| formula | symmetry | system | method | remark | result |
|---|---|---|---|---|---|
| fluorite-type NiSi2 | - | - | r2SCAN meta-GGA | - | DOS within ~0.2 eV of E_F 0.274 states/eV per atom; mean Fermi speed 6.755 10⁵ m/s |
| V5CuOs4 | P4/mmm | on the lattice of V5CuFe4 | vdW-DF | - | DOS within ~0.2 eV of E_F 1.157 states/eV per atom |
| AgSn2Sb | R-3m | -1% biaxial strain in the (0001) plane | r2SCAN meta-GGA | - | DOS within ~0.2 eV of E_F 0.385 states/eV per atom; mean Fermi speed 10.28 10⁵ m/s; strain energy 0.828 meV per atom; average in-plane stress (tensile positive) -0.467 GPa |
| Ag4Sb | C2/m | - | r2SCAN+SOC | - | DOS within ~0.2 eV of E_F 0.282 states/eV per atom |
| Sc3O | P6_3/mcm | - | DFT (PBEsol) | - | DOS within ~0.2 eV of E_F 1.000 states/eV per atom; arithmetic mean of the Voigt and Reuss shear moduli 55.38 GPa; Hill Young's modulus E_H 136.8 GPa; c11 154.5 GPa; c12 58.50 GPa; c13 39.02 GPa |
| Ru4AgGa5 | P4/mmm | - | DFT (PBEsol) | - | DOS within ~0.2 eV of E_F 0.607 states/eV per atom; arithmetic mean of the Voigt and Reuss shear moduli 63.48 GPa; Hill Young's modulus E_H 170.9 GPa; c11 267.6 GPa; c12 146.1 GPa; c13 156.5 GPa |
| AgCu8 | P-31m | - | MVS | doubtful: the k-mesh, or the interpolation on it, may be too coarse | DOS within ~0.2 eV of E_F 0.246 states/eV per atom |
| W2Si | P-31m | - | DFT-LDA | - | DOS within ~0.2 eV of E_F 0.398 states/eV per atom |
| WMo2Te6 | C2/m | - | r2SCAN+rVV10 | doubtful: the average over energy may be far from the value at the Fermi level itself, and can even change the other way | DOS within ~0.2 eV of E_F 0.550 states/eV per atom |
| UMn2Ge2 | I4/mmm | +2.4% biaxial strain in the (001) plane | HLE17 | doubtful | DOS within ~0.2 eV of E_F 0.978 states/eV per atom; spin polarisation in the vicinity of the Fermi level -56.60 %; largest single-site spin moment (m_max) 3.659 μ_B |
| Hf2TaS5Te | P3m1 | +0.8% biaxial strain in the (0001) plane | HSE06+D3(BJ) | - | DOS within ~0.2 eV of E_F 0.288 states/eV per atom |
| AuAg6 | R-3m | at 10 GPa | MS2 | - | DOS within ~0.2 eV of E_F 0.266 states/eV per atom |
| La2Pt3Ag3 | Amm2 | +3.6% biaxial strain in the (001) plane | WC | - | DOS within ~0.2 eV of E_F 0.510 states/eV per atom |
| Sn3S3Se2Te | P3m1 | -0.8% biaxial strain in the (0001) plane | r2SCAN+D3(BJ) | doubtful: the average over energy may be far from the value at the Fermi level itself, and can even change the other way | DOS within ~0.2 eV of E_F 0.136 states/eV per atom |
| Ta | Fm-3m | - | r2SCAN meta-GGA | - | DOS within ~0.2 eV of E_F 1.104 states/eV per atom; mean Fermi speed 5.867 10⁵ m/s; ΔE relative to Cccm 146.1 meV per atom |
| Nb2Mo5 | C2/m | - | r2SCAN+SOC | - | DOS within ~0.2 eV of E_F 0.494 states/eV per atom |
| RuCo8 | I4/mmm | on the lattice of RuIr8 | r2SCAN meta-GGA | - | DOS within ~0.2 eV of E_F 0.859 states/eV per atom; spin polarisation in the vicinity of the Fermi level -64.56 %; largest single-site spin moment (m_max) 2.098 μ_B |
| MnFeSe2F2 | Pm | - | rev-vdW-DF2 | - | DOS within ~0.2 eV of E_F 0.897 states/eV per atom; spin polarisation in the vicinity of the Fermi level -25.88 %; largest single-site spin moment (m_max) 3.665 μ_B |
| Y2Ni4In3 | P-3m1 | on the lattice of Y2Pd4In3 | HSE06 hybrid DFT | - | DOS within ~0.2 eV of E_F 0.413 states/eV per atom |
| Ga3Al2N4P | R3m | -1.2% uniaxial strain along [0001] | r2SCAN meta-GGA | - | DOS within ~0.2 eV of E_F 0.052 states/eV per atom; strain energy 1.938 meV per atom; uniaxial stress σ (positive in tension) -3.852 GPa |
| SrO4 | C2/c | - | DFT (PBEsol) | - | DOS within ~0.2 eV of E_F 1.061 states/eV per atom |
| Ir4HgAl3 | P4/mmm | - | SCAN+rVV10 | - | DOS within ~0.2 eV of E_F 0.204 states/eV per atom |
| Sr5Ag | P4/mmm | - | DFT-LDA | - | DOS within ~0.2 eV of E_F 0.760 states/eV per atom |
| Ba3Ga2Ge2 | Immm | -2.4% biaxial strain in the (001) plane | DFT-LDA | - | DOS within ~0.2 eV of E_F 0.427 states/eV per atom |